DFT results

| Crystal | System | Theory | Remark | Result |
|---|---|---|---|---|
| amorphous TiO2 surface bearing 4.1 OH groups per nm² | reaction Ru(dmbd)(CO)3 → Ru(dmbd)(CO)2* + CO (Ru(dmbd)(CO)3 = tricarbonyl(2,3-dimethylbutadiene)ruthenium), 1.46 nm² cell | optB88-vdW//r2SCAN+rVV10 | r2SCAN+rVV10 missed its lab check on barriers; one patch of a glass that a learned potential made | surface reaction barrier starting from the adsorbed state 1.72 eV; apparent barrier (transition state vs. separated reactants) 0.55 eV |
| reaction Ir(MeCp)(cod)* → Ir(MeCp)* + cod* on Ir(111) | cod: 1,5-cyclooctadiene | harmonic transition-state theory on rev-vdW-DF2 | this method missed its lab check on barriers; DFT didn't follow the whole path | 200 °C forward rate constant, log10(k/s⁻¹) -3.6; 300 °C forward rate constant, log10(k/s⁻¹) -0.6; 400 °C forward rate constant, log10(k/s⁻¹) 1.5; common logarithm of the rate constant of the back reaction in s⁻¹ per site, at 300 °C and unit coverages -19.4; log₁₀ of the surface reaction probability per collision from the gas phase at 300 °C -7.1 |
| the reaction CH2NH2* → CH2* + NH2* on Ni/Si-terminated NiSi(111) | - | harmonic transition-state theory on RPBE//rev-vdW-DF2 | - | 200 °C forward rate constant, log10(k/s⁻¹) 2.5; 300 °C forward rate constant, log10(k/s⁻¹) 4.4; 400 °C forward rate constant, log10(k/s⁻¹) 5.8; common logarithm of the rate constant of the back reaction in s⁻¹ per site, at 300 °C and unit coverages -3.7 |
| the gas-phase dissociative electron attachment e⁻ + P(tBu)Cl2 → P(tBu)Cl⁻ + Cl | - | CCSD(T)//ωB97X-D3(BJ) | not checked against measurements | thermodynamic threshold energy at 0 K 2.12 eV |